Calculated properties

- Ga3AlO6 (space group Cm): PBE length of lattice vector a 12.31 Å, lattice parameter b 3.040 Å, lattice parameter c 5.838 Å, β (conventional cell) 104.0 degrees
- Sb4SeTe5 (space group C2/m): PBE+D3(BJ) computed E_LUMO − E_HOMO 0.134 eV
- ZrTiSi2 (zirconium titanium silicide) (space group No. 11): MACE-MPA-0 (machine-learned potential) ΔE_f -0.82 eV atom⁻¹
- N2O12Si6Sr3 (space group No. 147): PBEsol harmonic mean of the directional hole effective masses 2.036 mₑ
- NiIn4 intermetallic (space group No. 68), (110) facet, d_slab = 10.9 Å: PBE electronic DOS in a window of about ±0.2 eV centered on the Fermi energy 0.538 states/eV per atom
- Au5Sn (space group R32), In substituting for Sn, 1 in 4: PBE (remark: doubtful) electronic DOS in a window of about ±0.4 eV centered on the Fermi energy 0.284 states/eV per atom
- Nb3Cd intermetallic (space group No. 223): PBEsol electronic DOS in a window of about ±0.4 eV centered on the Fermi energy 1.317 states/eV per atom
- hcp Li (space group P63/mmc): revPBE electronic DOS in a window of about ±0.4 eV centered on the Fermi energy 0.452 states/eV per atom